First-principles data

Oxygen in an interstitial position in niobium diboride in P6/mmm, #191 (P_H2O = P_H2 = 1 bar, solid solution only, compounds not considered) was studied in PBEsol on rescaled r2SCAN geometries (remark: not checked against measurements; the real crystal is probably full of vacancies, unlike this ideal one), where its base-10 logarithm of the solid solubility of oxygen at 100 °C in atoms per matrix atom equals -60.6, its base-10 logarithm of the solid solubility of oxygen at 400 °C in atoms per matrix atom equals -34.6 and its base-10 logarithm of the solid solubility of oxygen at 800 °C in atoms per matrix atom equals -22.4. Within RPBE on rescaled r2SCAN geometries, oxygen in an interstitial position in tantalum disilicide in P6222, #180 (in equilibrium with O2 at 1 bar, compound phases excluded) (remark: not checked against measurements) is found to have a base-10 logarithm of the solid solubility of oxygen at 100 °C in atoms per matrix atom of -10.5, a base-10 logarithm of the solid solubility of oxygen at 400 °C in atoms per matrix atom of -7.8 and a base-10 logarithm of the solid solubility of oxygen at 800 °C in atoms per matrix atom of -6.5. Within r2SCAN meta-GGA, oxygen in an interstitial position in niobium nitride in P-6m2, #187 (P_H2O = P_H2 = 1 bar, solid solution only, compounds not considered) (remark: not checked against measurements) is found to have a base-10 logarithm of the solid solubility of oxygen at 100 °C in atoms per matrix atom of -36.4, a base-10 logarithm of the solid solubility of oxygen at 400 °C in atoms per matrix atom of -21.4 and a base-10 logarithm of the solid solubility of oxygen at 800 °C in atoms per matrix atom of -14.3. Within r2SCAN+rVV10 on rescaled r2SCAN geometries, interstitial O in W2C in P-31m (under 1 bar of O2, if no compound forms) (remark: not checked against measurements) is found to have a base-10 logarithm of the solid solubility of oxygen at 800 °C in atoms per matrix atom of -2.3. Oxygen in an interstitial position in tantalum hemicarbide in P-3m1, #164 (in equilibrium with O2 at 1 bar, compound phases excluded) was studied in r2SCAN meta-GGA (remark: not checked against measurements; beyond the dilute limit, so only a formal value), where its base-10 logarithm of the solid solubility of oxygen at 100 °C in atoms per matrix atom equals 25.1, its base-10 logarithm of the solid solubility of oxygen at 400 °C in atoms per matrix atom equals 11.7 and its base-10 logarithm of the solid solubility of oxygen at 800 °C in atoms per matrix atom equals 5.5. Within PBEsol on rescaled r2SCAN geometries, oxygen in an interstitial position in vanadium carbide in Fm-3m, #225 (O kicks out one C and occupies its site, O2 partial pressure of 1 bar, neglecting compound formation) (remark: not checked against measurements; run without spin, though r2SCAN would give the crystal moments) is found to have a base-10 logarithm of the solid solubility of oxygen at 100 °C in atoms per matrix atom of -7.0, a base-10 logarithm of the solid solubility of oxygen at 400 °C in atoms per matrix atom of -5.6 and a base-10 logarithm of the solid solubility of oxygen at 800 °C in atoms per matrix atom of -4.8.